Formula & Symmetry & Case & Method & Remark & Result \\
\hline
CH3CO(ads) → CH3(ads) + CO(ads) on Rh(211) & - & - & optB88-vdW//rev-vdW-DF2 & not checked against measurements & reaction energy for separately adsorbed reactants and products -0.56 eV \\
the gas-phase reaction Sn(NiPr2)4 → SnH(NiPr2)3 + iPrN=CMe2 & - & - & ωB97M-V//PBE0-D3(BJ) & not checked against measurements & ΔH‡_298K for a single step 246.5 kJ/mol; ΔG^‡ for one step at 298 K, 1 bar 247 kJ/mol; ΔG^‡ for one step at 500 K, 1 bar 247 kJ/mol; ΔG^‡ for one step at 700 K, 1 bar 247 kJ/mol \\
amorphous Na2Si2O5 & - & reaction Na-O + H2O → Na-OH + H-O of one molecule with one Na-O bond, at one 2.48 Å bond picked for a low transition state, with the attacked Na bonded to 4 O, and the leaving O to 1 Si and 3 Na at angles of 96°, 120° and 121° to the bond & r2SCAN on r2SCAN+rVV10 geometries & barely checked against measurements; a learned potential made the glass; other bonds change too; probably about 0.2 eV too low, to judge by coupled cluster on molecules; the search is unsure in glasses with a metal; leaves out any barrier to the bond's final parting & ETS − E(lowest state of the molecule beside the bond) 0.53 eV \\
gaseous VOF⁻ & - & quartet, anion of: fluorooxovanadium & ωB97M-V//ωB97X-D3(BJ) & the doublet is spin-contaminated, so the true gap may differ much & relative electronic energy of the doublet state (quartet = 0) 0.36 eV \\
amorphous HfO2 layer between (001)-oriented Ti3AlC electrodes & - & Al atom (bonded to 7 Ti at 2.64 to 2.84 Å, 1 Al at 2.83 Å and 1 Hf at 3.12 Å; bonded to the added Al; in the electrode's outer plane) at Al on Ti's site (in the electrode's outer plane) in a stack & r2SCAN ΔSCF & atoms' shifts narrowly missed their lab check; one small model of the interface; the stack's own moments are left out; the frozen core made Al's shifts 12% off in test molecules & Al 2p core-level shift (CLS) referenced to the mean binding energy within the electrode in the absence of the defect -0.46 eV \\
wurtzite AlN(0001) capacitor with short-circuited Pt(111) electrodes & - & single-domain film of 16 cation layers, abrupt interfaces, fcc-Pt coherently strained to the film & PBEsol on r2SCAN+rVV10 geometries & not checked against measurements; an electrode reconstructed & normal component of the electric field within the film (negative if directed against the polarisation) 0.0 MV/cm \\
dissociation of adsorbed HCO into adsorbed CH and O on Mo/N-terminated β-Mo2N(001) & - & - & optB88-vdW//rev-vdW-DF2 & the same calculation in rev-vdW-DF2 missed its lab check & barrier height from the adsorbed reactant to the transition state 1.21 eV \\
Mo & No. 229 & isolated 0.67 nm thick (110) slab, 3 monolayers, 300 K, transport along [001] & PBEsol on rescaled r2SCAN geometries & not checked against measurements & ballistic conductance per unit width 13.3 G₀/nm; ballistic conductance normalised to cross-sectional area 1.55 ×10¹⁵ S/m²; ballistic conductance per unit area relative to bulk 1.18; ratio of electrical conductivity to that of the bulk for a common constant relaxation time 0.973 \\